{"compound": "GaAlAs2 (P-4m2) doped with cadmium to 6.8×10²⁰ cm⁻³ (6.25% of the gallium sites)", "system": "ordered alloy, periodically repeated neutral dopants, lattice constants fixed at the undoped r2SCAN values, no SOC", "method": "r2SCAN", "remark": "the same calculation in HSE06 missed its lab check", "rise of the absorption edge (undoped host with as many holes in rigid bands) [eV]": 0.266, "optical effective mass (undoped host with as many holes in rigid bands) [m_e]": 0.484, "unscreened plasma energy (undoped host with as many holes in rigid bands) [eV]": 1.40}
{"compound": "ZnO (space group P63mc) doped with 2.6×10²¹ cm⁻³ V (6.25% of the Zn sublattice)", "system": "without spin-orbit coupling, periodic arrangement of neutral dopant atoms, undoped bulk r2SCAN cell dimensions", "method": "TASK on r2SCAN geometries", "remark": "the same calculation in HSE06 missed its lab check; dopant states pin the Fermi level, so the carrier count is an estimate", "rise of the absorption edge (undoped host with as many electrons in rigid bands) [eV]": 1.671, "optical effective mass (undoped host with as many electrons in rigid bands) [m_e]": 0.519, "unscreened plasma energy (undoped host with as many electrons in rigid bands) [eV]": 2.28}
{"compound": "heavily doped CdTe (F-43m) with 3.12% substitution of Cd by Na ([Na] = 4.5×10²⁰ cm⁻³)", "system": "regular array of uncharged dopant atoms, r2SCAN+rVV10-optimized cell of the undoped host, spin-orbit effects omitted", "method": "TASK on r2SCAN geometries", "remark": "the same calculation in HSE06 missed its lab check", "rise of the absorption edge [eV]": 0.287, "optical effective mass of the holes [m_e]": 0.662, "unscreened plasma energy [eV]": 0.970}
{"compound": "Ge:Be (Fd-3m, 3.12 at.% substitutional, N_Be = 1.4×10²¹ cm⁻³)", "system": "neutral dopants in a periodic supercell, undoped r2SCAN lattice parameters, without SOC, CBM taken at L", "method": "TASK on r2SCAN geometries", "remark": "the same calculation in HSE06 missed its lab check", "rise of the absorption edge [eV]": 1.438, "optical effective mass of the holes [m_e]": 0.343, "unscreened plasma energy [eV]": 3.31}
{"compound": "H-doped Zn2SnO4 (P4122), 3.12% H_O, 1.5×10²¹ cm⁻³", "system": "supercell with periodic neutral dopants, first shell 3 Zn and 1 Sn, lattice vectors of the undoped host (r2SCAN), local symmetry 1, scalar-relativistic (no SOC)", "method": "LAK on r2SCAN geometries", "remark": "the same calculation in HSE06 missed its lab check", "rise of the absorption edge (undoped host with as many electrons in rigid bands) [eV]": 1.357, "optical effective mass (undoped host with as many electrons in rigid bands) [m_e]": 0.466, "unscreened plasma energy (undoped host with as many electrons in rigid bands) [eV]": 2.14}
{"compound": "heavily doped InSb (F-43m) with 6.25% substitution of Sb by Ge ([Ge] = 9.0×10²⁰ cm⁻³)", "system": "regular array of uncharged dopant atoms, r2SCAN+rVV10-optimized cell of the undoped host, spin-orbit effects omitted", "method": "TASK on r2SCAN geometries", "remark": "the same calculation in HSE06 missed its lab check", "rise of the absorption edge [eV]": 0.555, "optical effective mass of the holes [m_e]": 0.384, "unscreened plasma energy [eV]": 1.80}
{"compound": "heavily doped GaAs (F-43m) with 3.12% substitution of Ga by Hg ([Hg] = 6.9×10²⁰ cm⁻³)", "system": "without spin-orbit coupling, periodic arrangement of neutral dopant atoms, undoped bulk r2SCAN cell dimensions", "method": "LAK on r2SCAN geometries", "remark": "the same calculation in HSE06 missed its lab check", "rise of the absorption edge [eV]": 0.251, "optical effective mass of the holes [m_e]": 0.436, "unscreened plasma energy [eV]": 1.47}
{"compound": "heavily doped GaSb (F-43m) with 1.56% substitution of Ga by Be ([Be] = 2.7×10²⁰ cm⁻³)", "system": "regular array of uncharged dopant atoms, r2SCAN+rVV10-optimized cell of the undoped host, spin-orbit effects omitted", "method": "r2SCAN", "remark": "the same calculation in HSE06 missed its lab check", "rise of the absorption edge [eV]": 0.319, "optical effective mass of the holes [m_e]": 0.306, "unscreened plasma energy [eV]": 1.11}